Simulation summary

| Formula | System | Functional | Remark | Result |
|---|---|---|---|---|
| amorphous HfO2 surface bearing 6.7 OH groups per nm² | reaction O-H* + HfCp(NMe2)3 → O-Hf(C5H5)(NMe2)2* + HNMe2 (HfCp(NMe2)3 = (cyclopentadienyl)tris(dimethylamido)hafnium) at a full inhibitor layer of HCOOH (bound by HCOOH + OH* → CHO2* + H2O; 6.7 per nm²), less one molecule per cell,, 1.19 nm² supercell, gas pressure 10 Pa | transition-state theory on ωB97M-V//r²SCAN+rVV10 | not checked against measurements; a lower path may exist; a surface atom is drawn up, over an unknown barrier; from a constrained structure, not a true saddle; one patch of a glass that a learned potential made; other bonds change too; the top may be a constrained point on the way into the layer; with estimated vibrations | common logarithm of the forward reaction rate coefficient (per second, from the adsorbed state) at 250 °C -12.0 |
| bare Ru(0001) | reaction Ru(dmbd)(CO)3 → Ru(dmbd)(CO)2* + CO* (Ru(dmbd)(CO)3 = tricarbonyl(2,3-dimethylbutadiene)ruthenium) at a full inhibitor layer of acetic acid (bound by AcOH → C2H3O2* + ½ H2; 7.6 per nm²), 1.57 nm² cell, gas at 10 Pa | transition-state theory on rev-vdW-DF2//r²SCAN+rVV10 | not checked against measurements; a surface atom is drawn up, over an unknown barrier; from a constrained structure, not a true saddle; other bonds change too; the inhibitors move aside, over an unknown barrier; the top may be a constrained point on the way into the layer; with estimated vibrations | common logarithm of the forward reaction rate coefficient (per second, from the adsorbed state) at 250 °C -40.0 |
| bare W(110) | reaction Ta(NtBu)(NMe2)3 → Ta(NtBu)(NMe2)2* + NMe2* (Ta(NtBu)(NMe2)3 = (tert-butylimido)tris(dimethylamido)tantalum) at a full inhibitor layer of butanethiol (bound by BuSH → C4H9* + S* + ½ H2; 2.7 per nm²), 1.48 nm² cell, gas at 10 Pa | transition-state theory on optB88-vdW//r²SCAN+rVV10 | not checked against measurements; the inhibitors move aside, over an unknown barrier; with estimated vibrations | common logarithm of the forward reaction rate coefficient (per second, from the adsorbed state) at 250 °C 0.1 |
| amorphous SiO2 with 4.1 OH per nm² | reaction O-H* + Hf(MeCp)2Me(OMe) → O-Hf(MeCp)2(OMe)* + CH4 (Hf(MeCp)2Me(OMe) = methoxo(methyl)bis(methylcyclopentadienyl)hafnium) at a full inhibitor layer of trimethoxy(propyl)silane (bound by Si(nPr)(OMe)3 + H* → SiC5H13O2* + CH4O; 2.8 per nm²), 1.45 nm² cell, gas at 10 Pa | transition-state theory on ωB97M-V//r²SCAN+rVV10 | not checked against measurements; a structure isn't fully relaxed; from a constrained structure, not a true saddle; one patch of a glass that a learned potential made; the slab has a lower form; with estimated vibrations | common logarithm of the forward reaction rate coefficient (per second, from the adsorbed state) at 250 °C -25.7 |
| Cu2O(100) with 5.6 bridging OH per 100 Å² (model for the native oxide on copper) | reaction O-H* + Ru(C6H6)(chd) → O-Ru(chd)(C6H6·H)* (Ru(C6H6)(chd) = (benzene)(1,3-cyclohexadiene)ruthenium), 1.43 nm² supercell, gas pressure 10 Pa | transition-state theory on HSE06-D3(BJ)//r²SCAN+rVV10 | r2SCAN+rVV10 missed its lab check on sticking probabilities; a lower path may exist; with estimated vibrations | common logarithm of the forward reaction rate coefficient (per second, from the adsorbed state) at 250 °C -7.9 |
| bare TiN(100) | reaction Mo(cht)(CO)3 → C10H7MoO3* + H* (by C-H scission, on the surface's metal atoms; Mo(cht)(CO)3 = tricarbonyl(cycloheptatriene)molybdenum) at a full inhibitor layer of butylphosphonic acid (bound by BuPO3H2 → PC4H10O3* + ½ H2; 5.6 per nm²), less one molecule per cell,, 1.78 nm² cell, gas at 10 Pa | transition-state theory on rev-vdW-DF2//r²SCAN+rVV10 | not checked against measurements; from a constrained structure, not a true saddle; its electronic state is in doubt; with estimated vibrations | common logarithm of the forward reaction rate coefficient (per second, from the adsorbed state) at 250 °C -32.4 |
| clean Cu(111) | reaction Co(CO)3(NO) → Co(CO)3* + NO*, 0.88 nm² supercell, gas pressure 10 Pa | transition-state theory on optB88-vdW//r²SCAN+rVV10 | r2SCAN+rVV10 missed its lab check on sticking probabilities; a structure isn't fully relaxed; with estimated vibrations | common logarithm of the forward reaction rate coefficient (per second, from the adsorbed state) at 250 °C 10.8 |
| hydroxylated monoclinic ZrO2 (-111) surface with a bridging OH density of 4.5 nm⁻² | reaction Ru(tmm)(CO)3 → Ru(tmm)(CO)2* + CO (Ru(tmm)(CO)3 = tricarbonyl(trimethylenemethane)ruthenium) at a full inhibitor layer of aniline (bound by aniline + OH* → C6H6N* + H2O; 2.3 per nm²), 1.33 nm² supercell, gas pressure 10 Pa | transition-state theory on HSE06-D3(BJ)//r²SCAN+rVV10 | not checked against measurements; with estimated vibrations | common logarithm of the forward reaction rate coefficient (per second, from the adsorbed state) at 250 °C -9.1 |
| amorphous Si2N2O with surface coverages of 1.7 nm⁻² for NH2, 3.4 nm⁻² for OH and 3.4 nm⁻² for NH | reaction N-H* + Ge2H6 → N-GeH2(GeH3)* + H2, 1.18 nm² supercell, gas pressure 10 Pa | transition-state theory on optB88-vdW//r²SCAN+rVV10 | r2SCAN+rVV10 missed its lab check on sticking probabilities; its edge-sharing tetrahedra may be unusually reactive; one patch of a glass that a learned potential made; the slab has a lower form; with estimated vibrations | common logarithm of the forward reaction rate coefficient (per second, from the adsorbed state) at 250 °C -5.4 |
| amorphous TiO2 surface bearing 4.1 OH groups per nm² | reaction [C5H7O2]* + Ru(tmm)(CO)3 → [C5H7O2]Ru(tmm)(CO)2* + CO (Ru(tmm)(CO)3 = tricarbonyl(trimethylenemethane)ruthenium) at a full inhibitor layer of acetylacetone (enol) (bound by Hacac + OH* → C5H7O2* + H2O; 2.0 per nm²), less one molecule per cell,, 1.46 nm² supercell, gas pressure 10 Pa | transition-state theory on rev-vdW-DF2//r²SCAN+rVV10 | not checked against measurements; an unconfirmed saddle; one patch of a glass that a learned potential made; with estimated vibrations | common logarithm of the forward reaction rate coefficient (per second, from the adsorbed state) at 250 °C -6.4 |
| amorphous Si3N4 with 4.3 NH2 and 4.3 NH per nm², carrying the product of Ru(chd)(CO)3 → Ru(chd)(CO)2* + CO | reaction Ru(chd)(CO)2* + H2 → RuH(CO)2(chd·H)* (and then RuC8H10O2 leaves to the gas), 1.16 nm² cell, gas at 10 Pa | transition-state theory on optB88-vdW//r²SCAN+rVV10 | not checked against measurements; its edge-sharing tetrahedra may be unusually reactive; one patch of a glass that a learned potential made; the slab has a lower form | common logarithm of the forward reaction rate coefficient (per second, from the adsorbed state) at 250 °C 3.6 |
| amorphous WO3, OH coverage 4.1 nm⁻² (native WOx model) | reaction Ru(EtCp)2 → C14H17Ru* + H* (by C-H scission; Ru(EtCp)2 = bis(ethylcyclopentadienyl)ruthenium), 1.46 nm² supercell, gas pressure 10 Pa | transition-state theory on HSE06-D3(BJ)//r²SCAN+rVV10 | r2SCAN+rVV10 missed its lab check on sticking probabilities; a higher saddle may lie on the way; an unconfirmed saddle; an upper limit; one patch of a glass that a learned potential made; with estimated vibrations | common logarithm of the forward reaction rate coefficient (per second, from the adsorbed state) at 250 °C -3.6 |
| amorphous Al2O3 surface bearing 7.2 OH groups per nm² | reaction O-H* + Mo(NtBu)2(NMe2)2 → O-Mo(NtBu)2(NMe2)* + HNMe2 (Mo(NtBu)2(NMe2)2 = bis(tert-butylimido)bis(dimethylamido)molybdenum) at a full inhibitor layer of (dimethylamino)trimethylsilane (bound by SiMe3(NMe2) + H* → SiC3H9* + C2H7N; 2.7 per nm²), 1.11 nm² supercell, gas pressure 10 Pa | transition-state theory on rev-vdW-DF2//r²SCAN+rVV10 | not checked against measurements; crowded by its periodic images; one patch of a glass that a learned potential made; the slab has a lower form; with estimated vibrations | common logarithm of the forward reaction rate coefficient (per second, from the adsorbed state) at 250 °C -18.3 |
| clean Mo(110) | reaction Mo(CO)6 → Mo(CO)5* + CO* at a full inhibitor layer of C6H6 (bound by C6H6 → C6H5* + ½ H2; 2.6 per nm²), 1.54 nm² supercell, gas pressure 10 Pa | transition-state theory on optB88-vdW//r²SCAN+rVV10 | not checked against measurements; from a constrained structure, not a true saddle; the inhibitors move aside, over an unknown barrier; the rate leaves out the wait in a deeper state, so may be far too fast; the top may be a constrained point on the way into the layer; with estimated vibrations | common logarithm of the forward reaction rate coefficient (per second, from the adsorbed state) at 250 °C 4.9 |
| a-MoO3 with 4.1 OH/nm² (Mo native oxide model) | reaction [C2H5O]* + MoCl5 → Cl* + [C2H5O]MoCl4 at a full inhibitor layer of ethanol (bound by EtOH + OH* → C2H5O* + H2O; 3.4 per nm²), less one molecule per cell,, 1.46 nm² supercell, gas pressure 10 Pa | transition-state theory on optB88-vdW//r²SCAN+rVV10 | not checked against measurements; one patch of a glass that a learned potential made; with estimated vibrations | common logarithm of the forward reaction rate coefficient (per second, from the adsorbed state) at 400 °C 6.8 |
| Si(100)-(2×1):H with one H per dimer atom | reaction Si-H* + PH2(tBu) → Si-PH(tBu)* + H2 (PH2(tBu) = (tert-butyl)phosphine), 1.18 nm² supercell, gas pressure 10 Pa | transition-state theory on optB88-vdW//r²SCAN+rVV10 | r2SCAN+rVV10 missed its lab check on sticking probabilities; with estimated vibrations | common logarithm of the forward reaction rate coefficient (per second, from the adsorbed state) at 250 °C -5.6 |